Computed values

amorphous SiO2 with 4.1 OH per nm², WCl5 adsorbed on a full inhibitor layer of (dimethylamino)trimethylsilane (bound by SiMe3(NMe2) + H* → SiC3H9* + C2H7N; 2.8 per nm²), 1.45 nm² cell
functional: transition-state theory on optB88-vdW//r²SCAN+rVV10
remark: not checked against measurements; one patch of a glass that a learned potential made; the slab has a lower form; with estimated vibrations
log10 of the molecular desorption rate constant in s⁻¹ at 250 °C: 11.0
log10 of the molecular desorption rate constant in s⁻¹ at 400 °C: 12.3
log10 of the molecular desorption rate constant in s⁻¹ at 550 °C: 13.1